First-principles data

We ran DFT (r2SCAN) on an isolated Mg solute atom in β1-Cu3Al and found that its heat of solution of Mg on Al's site is 0.05 eV, its heat of solution of Mg on Al's site at saturation is 0.35 eV and its change of volume by one atom of Mg on Al's site is 3.2 Å³.